At the HSE06 level, Cs6OSe2 (P-3m1) (on the lattice of Cs6OPo2) shows a computed smallest direct gap of 2.317 eV.